DFT results

tetragonal Tl4TeO5 [I4/m, #87] by r²SCAN+rVV10 => calculated density 9.51 g cm⁻³, atomisation energy per atom 3.60 eV/atom
hexagonal ScCsO2 [P63/mmc, #194] by DFT-r2SCAN => calculated density 5.40 g cm⁻³, atomisation energy per atom 5.40 eV/atom
rhombohedral FeSr9O10 [R-3m, #166] by r²SCAN+U (remark: the magnetic order is undecided) => largest local moment 3.61 μ_B, μ_0M_s 0.14 T, lowest energy among non-FM spin configurations, referenced to FM 0.0 meV per magnetic atom
cubic SnPdTh [F-43m, #216] by DFT-HSE06 => calculated minimum direct energy gap 0.77 eV
hexagonal Sr2BN5 [P-6m2, #187] by DFT-r2SCAN => calculated density 2.93 g cm⁻³, energy above the lowest-energy combination of other phases 42 meV atom⁻¹, atomisation energy per atom 5.02 eV/atom
orthorhombic MnTlP3O9 [Pnma, #62] by DFT-r2SCAN => total magnetic moment per atom 0.0 μ_B/atom
hexagonal PtLiAs [P63/mmc, #194] by the learned potential PET-MAD, at its own relaxed structure and not DFT's => volume after relaxation with a machine learning potential 15.22 Å^3/atom, formation energy from a machine learning potential at its own optimized geometries -0.613 eV/atom, formation energy with respect to competing phases, with relaxations and energies from the same ML interatomic potential 89 meV atom⁻¹
hexagonal RhMn3H [P63/mmc, #194] by DFT-r2SCAN => total magnetic moment per atom 0.0 μ_B/atom
monoclinic U2Sr2O7 [Pm, #6] by r²SCAN+U => cell volume per atom 16 Å^3/atom
K2FeSbSe4 [P-1] by r²SCAN+rVV10 => calculated band gap 1.3 eV
Cs2LiRuBr6 [P-3m1] by r²SCAN+rVV10 => formation energy per atom -1.4 eV/atom
monoclinic bismuth sulfoiodide (BiSI) [C2/m, #12] by r²SCAN+D4 => total magnetic moment per atom 0.0 μ_B/atom
AgInTe2 [I-42d] by DFT-PBE => calculated density 5.66 g cm⁻³, atomisation energy per atom 2.71 eV/atom; vs experimental value: density 6.08 g/cm³ (chalcopyrite), cohesive energy 2.68 eV per atom (mass spectrometry)
Sr2RuN2 [I4/mmm], compare: mixture by RPBE against the same mixture => energy above the competing-phase mixture (RPBE) 40 meV atom⁻¹
PbSn2Br2F4 [C2/m] by vdW-DF-cx => total magnetic moment per atom 0.0 μ_B/atom
Ba2Bi2O5 [C2/m] by DFT-r2SCAN => cell volume per atom 21 Å^3/atom